Task: estimate the r2SCAN result for In2BeS4 (I-42m).
Answer: G 24 GPa and Young's modulus (Y) 62 GPa

Task: estimate the r2SCAN result for PdSrBa2 (Immm).
Answer: G 9 GPa and Young's modulus (Y) 21 GPa

Task: estimate the r2SCAN result for the (201) surface plane of Pt2YSi (Pnma).
Answer: surface energy γ 1.48 J m-2

Task: estimate the HSE06 result for Nb3Sr2LiO10 (I-4m2).
Answer: theoretical band-gap energy 3.01 eV

Q: What does r2SCAN give for Y3NiSn2 (Pnma)?
A: The formation energy is -0.77 eV atom⁻¹.

Q: What does r2SCAN give for Mo6SrSe8 (R-3)?
A: The calculated density is 6.58 g/cc, the decomposition energy ΔEd (compound minus competing phases) is -11 meV per atom, the cohesive energy (E_coh) is 4.57 eV atom⁻¹ and the density of states at the Fermi level is 0.57 per eV per atom.

Q: What does diffusion Monte Carlo on cohesion (with LDA's fixed nodes, against r2SCAN+rVV10) give for K2P2S6 (Immm)?
A: The cohesive energy correction ΔE_coh from diffusion quantum Monte Carlo is -0.16 eV atom⁻¹.

Q: What does r2SCAN+rVV10 give for GaAl3Sb4 (P-43m)?
A: The G is 33 GPa and the Young's modulus (Y) is 82.3 GPa.

Task: estimate the G₀W₀@r2SCAN result for Al6Na8Si6O25 (P23).
Answer: theoretical difference between the direct and fundamental G0W0 band gaps without excitonic effects 0.00 eV

Q: What does the RPA on formation and cohesion (on r2SCAN's orbitals) give for Co2CaGe2 (I4/mmm)?
A: The atomisation energy per atom within the random phase approximation (RPA) is 3.91 eV atom⁻¹.

Q: What does r2SCAN give for GaBa2GeN (P21/m)?
A: The formation energy is -0.76 eV atom⁻¹.

Task: estimate the HSE06 result for fluoborite (Mg3BO3F3).
Answer: theoretical band-gap energy 7.66 eV

Task: estimate the r2SCAN result for AlB (R3m).
Answer: G 84 GPa and Young's modulus (Y) 209 GPa

Task: estimate the PBEsol+DMFT at 600 K with a fixed double counting, paramagnetic result for Zr2Fe3Ga (P63/mmc).
Answer: paramagnetic DMFT band gap 0.0 eV, DMFT mass enhancement 1/Z 2.80, Sommerfeld coefficient γ per formula unit from DMFT 118.4 mJ/(mol K²), highest DMFT-calculated instantaneous local moment along the quantization axis 2.09 Bohr magnetons and max. long-lived local moment mz (DMFT, PM phase) 1.10 Bohr magnetons

Q: What does r2SCAN give for the (10-13) surface plane of Al3Mn4V2 (P-3m1)?
A: The workfunction is 4.58 eV.

Q: What does r2SCAN+rVV10, harmonic give for AlPSe2S2 (C2) (remark: relaxed again to a c axis 19% shorter than its try's)?
A: The r2SCAN-calculated lowest optical vibrational frequency at Γ (minus sign for imaginary modes) is 55 cm-1, the highest Γ-point phonon frequency without LO-TO splitting (r2SCAN) is 558 cm-1, the softest cell-doubling zone-boundary phonon in r2SCAN (imaginary frequencies given as negative) is 13 cm-1, the most negative vibrational frequency with the r2SCAN meta-GGA (0 if all frequencies are real) is 0 cm-1, the max. phonon freq. (r2SCAN) is 574 cm-1 and the first moment of the normalized r2SCAN phonon density of states is 247 cm-1.

Task: estimate the r2SCAN+rVV10 result for the (0001) surface plane of Au3K2RbP2 (R-3m) (remark: may be polar).
Answer: surface energy γ 0.57 J m-2

Task: estimate the r2SCAN result for the (110) surface plane of CuLiTe (F-43m).
Answer: surface energy γ 0.54 J m-2

Task: estimate the r2SCAN result for the (111) surface plane of L12 Pt3Mn (Pm-3m).
Answer: surface energy γ 1.79 J m-2

Q: What does r2SCAN+rVV10 give for the (010) surface plane of AlScTe3 (Ama2)?
A: The VBM depth below vacuum is 5.43 eV.

Task: estimate the r2SCAN result for half-Heusler PdYSb.
Answer: structural energy difference, PbFCl prototype minus this structure 113 meV per atom

Q: What does r2SCAN give for LiSbS (P4/nmm)?
A: The formation energy is -0.82 eV atom⁻¹.

Q: What does r2SCAN+U give for MoV3O6 (Pna21)?
A: The incompressibility is 176 GPa.

Task: estimate the r2SCAN+U result for perovskite CrMn2SbO6.
Answer: formation energy -2.00 eV atom⁻¹